Simulation summary

Task: estimate the PBEsol result for BaBi2O6 (010) in Fddd, no. 70 (8.1 Å thick).
Answer: electron affinity 5.15 eV

Q: What does PBEsol give for a neutral B interstitial in TaWSi4 in C2/m (36-atom cell, from the pure elements)?
A: The defect formation energy is 0.76 eV.